Q: What does r2SCAN meta-GGA give for a Ga atom (bonded to 4 O at 1.83 to 1.88 Å) in amorphous multicomponent oxide with In, Ga and Zn cations in a mole ratio of 3:1:1 (defect-free, melt-quenched sample 3) (remark: such values missed their lab check; a learned potential made the glass)?
A: The ⁷¹Ga quadrupole coupling constant (C_Q) is 12.7 MHz and the electric-field-gradient (EFG) asymmetry η is 0.78.

Q: What does LAK give for Pd1 Tl1 Y1 (P-62m, no. 189) (r²SCAN geometry)?
A: The G/A (ballistic) across (0001) is 0.539 ×10¹⁵ S/m², the G/A (ballistic) across (10-10) is 0.238 ×10¹⁵ S/m², the G/A (ballistic) across (11-20) is 0.239 ×10¹⁵ S/m² and the G/A (ballistic) across (10-11) is 0.514 ×10¹⁵ S/m².

Q: What does r2SCAN+rVV10 give for a full inhibitor layer of butylphosphonic acid (bound by BuPO3H2 + OH* → PC4H10O3* + H2O) on model native oxide of Cu: Cu2O(100), bridging OH coverage 5.6 per nm² (surface cell area 1.43 nm², 5.6 molecules nm⁻²) (remark: this method missed its lab check on layers' densities and losses)?
A: The mean energy of reaction per molecule is -1.19 eV and the reaction energy of putting back the most weakly held molecule is -1.31 eV.

Q: What does PBE0-D3(BJ) on r2SCAN+rVV10 geometries give for the reaction Si-O + H2O → Si-OH + H-O of one molecule with one Si-O bond in non-crystalline Si4O5N2 (a single typical 1.62 Å bond between the attacked Si (bound to 3 O, 1 N) and the leaving O (bound to 2 Si, bond angle 124°)) (remark: a learned potential made the glass; the attacked bond doesn't fully break; a higher saddle may lie on the way)?
A: The computed zone-centre energy gap of the cell at the reaction's saddle point is 6.55 eV.

Task: estimate the optB86b-vdW on r2SCAN geometries result for Ti on Ni's site in NiSi (Pnma) (rich limits set by the pure elements or spontaneous vacancies, ignoring other compounds) (remark: not checked against measurements).
Answer: Ti impurity formation energy in the Ni-rich limit, referenced to bulk Ti 1.24 eV and Ti impurity formation energy in the Si-rich limit, referenced to bulk Ti 0.25 eV

Q: What does RPBE + a Boltzmann size-effect model give for CsCl-type ScAg (orientation-averaged, single crystal, diffuse surface scattering (p = 0)) (remark: not checked against measurements; its bulk resistivity comes from a calculation that missed its lab check)?
A: The line resistivity at 295 K (5 nm CD, aspect ratio 1) is 40.4 μΩ·cm, the line resistivity at 295 K (10 nm CD, aspect ratio 1) is 28.8 μΩ·cm, the line resistivity at 295 K (20 nm CD, aspect ratio 1) is 23.3 μΩ·cm and the line resistivity at 295 K (50 nm CD, aspect ratio 1) is 20.2 μΩ·cm.

Task: estimate the PBEsol on rescaled r2SCAN geometries result for a suspended (110)-oriented film, 1.9 nm in thickness, of Al1 Ru1 (Pm-3m, no. 221) (9 atomic layers thick, top surface covered by an ordered nitrogen overlayer at 7.9 atoms nm⁻²) (remark: this method missed its lab check on elements' work functions).
Answer: WF (avg. of top and bottom faces) 5.26 eV

Q: What does HSE06 ΔSCF give for a Si atom (bonded to 4 O at 1.59 to 1.83 Å; 3.2 Å from the defect's centre; 3.9 Å into the amorphous SiO2 from the interface at the Ga face (0001) of GaN) at an O vacancy (charge +2; 3.6 Å into the amorphous SiO2 from the interface at the Ga face (0001) of GaN) in a stack of GaN/SiO2 heterostructure formed on the polar surfaces of GaN (remark: atoms' shifts narrowly missed their lab check; one small model of the interface; atoms move off their sites; the frozen core made Si's shifts 12% too large in test molecules)?
A: The core-level shift (CLS) of Si 2p from its mean binding energy inside the pristine (defect-free) amorphous SiO2 is 2.14 eV.

Q: What does CCSD(T)//ωB97X-D3(BJ) give for the gas-phase dissociation HfCl(OH)3 → HfCl(OH)2 + OH (remark: not checked against measurements)?
A: The energy required to break the bond at T = 0 K is 5.71 eV.

Task: estimate the r2SCAN+rVV10 result for a C atom (bonded to 3 H and N; one of 8 alike) of intact adsorbed Zr(NMe2)4 on pristine TiN(100) (coverage 0.86 × 10¹⁴ cm⁻²).
Answer: d_min(C–H) 1.09 Å, longest C-H bond distance 1.10 Å, C-N bond distance 1.46 Å and height along the surface normal, measured from the adsorbate-free slab's topmost heavy atom 3.0 Å

Task: estimate the B2GP-PLYP-D3(BJ)//ωB97X-D3(BJ) result for the gas-phase electron-impact dissociative ionization e + IrO2H2 → IrO2H⁺ + H + 2e (remark: not checked against measurements).
Answer: thermochemical threshold at 0 K 12.49 eV

Task: estimate the PBE0-D3(BJ) result for the gas-phase reaction SnCl4(OMe2) → SnCl4 + Me2O (remark: not checked against measurements).
Answer: bond dissociation energy at 298 K (as an enthalpy) 31.2 kJ mol⁻¹ and entropy of reaction, ΔS_rxn (T = 298 K, P = 1 bar) 145 J/(mol K)

Q: What does PBEsol on r2SCAN+rVV10 geometries give for anatase-phase TiO2 in which zirconium replaces 1 of the titanium atoms in 8 formula units (P-42m phase under 0% (001) epitaxial strain, crystallographic axes of ideal anatase chosen so that a ≤ b) (remark: this method missed its lab check)?
A: The optical relative permittivity parallel to a is 6.56, the optical dielectric constant along the b axis is 6.56 and the electronic (ion-clamped) permittivity along c is 5.95.

Q: What does HSE06-D3(BJ)//r2SCAN+rVV10 give for RuO4 adsorbed on a full inhibitor layer of benzotriazole (bound by benzotriazole + NH2* → C6H4N3* + NH3; 3.4 per nm²) on amorphous Si3N4 with 4.3×10¹⁴ cm⁻² NH2 and 4.3×10¹⁴ cm⁻² NH (lateral cell area: 1.16 nm²) (remark: not checked against measurements; one patch of a glass that a learned potential made; the slab has a lower form)?
A: The molecular E_ads, negative for exothermic adsorption is -0.64 eV.

Task: estimate the HSE06 hybrid DFT result for CaBe2Ge2-type YIr2Si2 (r²SCAN geometry).
Answer: ⟨vF⟩ 6.09 ×10⁵ m/s

Task: estimate the r2SCAN meta-GGA result for an extra Ru atom in amorphous SiOₓ with x = 1.5 (charge -1, Fermi level at mid-gap, mean over cells' lowest sites) (remark: not checked against measurements; the glass is a bond-switching model).
Answer: insertion energy relative to bulk Ru 2.23 eV and incorporation energy relative to an isolated Ru atom -4.04 eV

Task: estimate the r2SCAN-D4//ωB97X-D3(BJ) result for the polar dissociation of an isolated NH3 molecule to NH2⁺ and H⁻ by electron impact (remark: not checked against measurements).
Answer: thermochemical threshold at 0 K 14.76 eV

Task: estimate the DFT-LDA result for scandium-doped wurtzite AlN (16.7% of cation sites) ((0001)-oriented film at -3% epitaxial strain, biaxial, one Al40Sc8N48 special quasirandom structure, uniform switching through the hexagonal layered (h-BN-type) phase) (remark: not checked against measurements).
Answer: energy barrier for polarization reversal 552.5 meV per formula unit and energy of the polarization-reversed state with respect to the starting state, for a fixed dopant arrangement 1.4 meV per formula unit

Q: What does optB88-vdW//r2SCAN+rVV10 give for H2O adsorbed on a full inhibitor layer of hexamethyldisilazane (bound by SiMe3(NHSiMe3) + H* → SiC3H9* + SiC3H11N; 2.5 per nm²) on amorphous HfO2 with 6.7 OH/nm² (lateral cell area: 1.19 nm²) (remark: r2SCAN+rVV10 missed its lab check on layers' densities and losses; one patch of a glass that a learned potential made)?
A: The molecular E_ads, negative for exothermic adsorption is -0.95 eV.

Task: estimate the ωB97M-V//r2SCAN+rVV10 result for Al(CH3)2Cl/MgO(100) (clean surface) (molecular adsorption, coverage 0.71 nm⁻²) (remark: not checked against measurements; counts from the monomer, though the vapour can be largely dimers).
Answer: adsorption energy E_ads (negative = exothermic) -2.30 eV

Task: estimate the r2SCAN-D4//ωB97X-D3(BJ) result for the gas-phase EI fragmentation pathway PdCl2 + e⁻ → PdCl + Cl⁺ + 2e⁻ (remark: not checked against measurements).
Answer: thermochemical threshold at 0 K 15.76 eV

Q: What does DD-RSH-CAM give for In on Cd's site in wurtzite CdS (P63mc) (remark: this method missed its lab check)?
A: The maximum stable charge state, q_max is 1 e and the lowest stable charge state is 0.00 e.

Task: estimate the rev-vdW-DF2 result for splitting of CHCNCH* into co-products CHNC* and CH* on the (10-11) face of ruthenium.
Answer: r‡(C–C), breaking bond 1.84 Å, imaginary frequency of the transition state (magnitude, rigid slab) 314 cm-1, total net Bader charge of the adsorbed species in the TS geometry -1.16 e and ZPE correction to the forward barrier -0.05 eV

Q: What does RPBE ΔSCF on r2SCAN+rVV10 geometries give for a Cl atom (in ClMoO2; bonded to Mo, and to Co of the surface) of reacted MoO2Cl2 (split into ClMoO2 (on Co) and Cl (on Co)) on adsorbate-free Co(0001) (coverage 1.19 × 10¹⁴ cm⁻²) (remark: not checked against measurements; other products may be lower)?
A: The BE(Cl 2p3/2) + Φ(adsorbate-free surface) − BE(Cl 2p3/2, Cl bonded to Mo in MoO2Cl2 gas) is -2.83 eV.